First-principles data

When the reaction (CH3)3CNH2* → CH3C(CH2)(CH3)NH2* + H* on Ru(0001) precovered with 1.3 dmpd per nm² (1.59 nm² cell, dmpd: 2,4-dimethylpentadienyl) is calculated with harmonic transition-state theory on rev-vdW-DF2 (remark: this method missed its lab check on clean surfaces' barriers; any barrier to entering the layer is left out; may be too fast, as any rise to the separated fragments isn't counted), the log10 of the reaction probability per collision from the gas (300 °C, if the layer doesn't block it) is 0.0.
We ran harmonic transition-state theory on rev-vdW-DF2 on the reaction HCHO* → HCO* + H* on Mo(110) precovered with 2.9 (CH3)3CN per nm² (1.75 nm² cell) (remark: this method missed its lab check on clean surfaces' barriers; any barrier to entering the layer is left out) and found that its log10 of the reaction probability per collision from the gas (300 °C, if the layer doesn't block it) is 0.0.
When the reaction IrCp(CO)2* → Ir(CO)2* + (Cp)* on Ir(111) precovered with 5.6 NH per nm² (lateral cell area: 1.61 nm²) is calculated with harmonic transition-state theory on rev-vdW-DF2 (remark: this method missed its lab check on clean surfaces' barriers; the layer has a lower arrangement that the search missed; the barrier may be too high, as the path starts above the reactants' lowest state; counts from the reactant's rearranged layer; the top may be too high, as its layer is in a higher form than the reactant's; the search may have missed a lower arrangement of the layer; no saddle was found on the path; may be too fast, as any rise to the separated fragments isn't counted), the log10 of the reaction probability per collision from the gas (300 °C, if the layer doesn't block it) is -5.4.
We ran harmonic transition-state theory on RPBE//rev-vdW-DF2 on the reaction RhCp(CO)2* → RhCp(CO)* + CO* on Rh(211) precovered with 11.2 H per nm² (lateral cell area: 1.78 nm²) (remark: may be too fast, as any rise to the separated fragments isn't counted) and found that its log10 of the reaction probability per collision from the gas (300 °C, if the layer doesn't block it) is 0.0.